Simulation summary

crystal & case & method & result \\
\hline
transition state of the gas-phase abstraction Ru(EtCp)(dmpd) + H → Ru(cyclo[C(CHCH3)CHCHCHCH])(dmpd) + H2 & doublet path; dmpd: 2,4-dimethylpentadienyl & ωB97X-D3(BJ) & imaginary frequency magnitude 1326 1/cm; net charge of the first reactant fragment from Hirshfeld population analysis 0.02 e; net spin population on the first reactant fragment 0.55 \\
the transition state of the gas-phase protolysis WF6 + (CH3)3CNH2 → W((CH3)3CNH)F5 + HF & singlet path & ωB97X-D3(BJ) & imaginary frequency magnitude 223 1/cm; net charge of the first reactant fragment from Hirshfeld population analysis -0.14 e \\
activated complex in the gas-phase protolytic reaction between TiCl$_4$ and HI that yields TiCl$_3$I and HCl & singlet path & ωB97X-D3(BJ) & imaginary frequency magnitude 567 1/cm; net charge of the first reactant fragment from Hirshfeld population analysis -0.04 e \\
gas-phase Ir(CH$_2$CHCH$_2$)(CO)$_3$ + NH$_3$ → IrH(CH$_2$CHCH$_2$)(NH$_2$)(CO)$_3$ oxidative addition transition state & singlet path & ωB97X-D3(BJ) & imaginary frequency magnitude 1277 1/cm; net charge of the first reactant fragment from Hirshfeld population analysis 0.07 e \\